DFT results

1. RhY2Si3 (#194): HSE density of states within about 0.4 eV of the Fermi energy 0.246 states/eV per atom
2. Pt3Cr (#139): r²SCAN density of states within about 0.4 eV of the Fermi energy 0.959 states/eV per atom, max. atomic spin moment ms 3.087 μB; vs measured: Pt3Cr (Pm-3m): ordered moment = 2.22 μB (for Cr, 300 K, ordered alloy)
3. B2 CuPd (#221), Au-on-Pd substitution (Au_{Pd}), 1-in-16 replacement: HSE (remark: doubtful) density of states within about 0.4 eV of the Fermi energy 0.243 states/eV per atom
4. Al4CuAg5 (#6): HSEsol density of states within about 0.4 eV of the Fermi energy 0.226 states/eV per atom
5. RhMnTiHf (#99), neutral antisite Rh on the Hf sublattice (Rh_{Hf}), supercell of 32 atoms: GGA-PBEsol density of states within about 0.4 eV of the Fermi energy 0.662 states/eV per atom
6. cubic Laves phase Co2Ti, Be-on-Co substitution (Be_{Co}), with 6.25% beryllium: LAK density of states within about 0.4 eV of the Fermi energy 1.256 states/eV per atom
7. niobium monosulfide (NbS) (#164), C-on-S substitution (C_{S}), 1-in-18 replacement: r²SCAN density of states within about 0.4 eV of the Fermi energy 0.599 states/eV per atom
8. Al6Rh3Co2Pt (#65): GAM density of states within about 0.4 eV of the Fermi energy 0.387 states/eV per atom, spin polarization near the Fermi level 21.78 %, max. atomic spin moment ms 0.739 μB
9. Rh6SrSbAs3 (#187), neutral antisite As on the Rh sublattice (As_{Rh}) (4-fold site), supercell of 33 atoms: MS-B86bl density of states within about 0.4 eV of the Fermi energy 0.494 states/eV per atom
10. Y10In3Te3 (P-62m), S substituting for Te, 1 in 6: TASK density of states within about 0.4 eV of the Fermi energy 0.551 states/eV per atom
11. ordered SrGa1.5Al2.5 (#21), Zn-on-Al substitution (Zn_{Al}) (site 2 of 4), 1-in-15 replacement: BEEF-vdW density of states within about 0.4 eV of the Fermi energy 0.261 states/eV per atom
12. TiPt3SSe7 (Cm), neutral Pt vacancy (site 1 of 3), 24-atom cell: rVV10 (remark: doubtful: it relaxed to a cell whose proportions differ from the given one's by over 8%) density of states within about 0.4 eV of the Fermi energy 0.333 states/eV per atom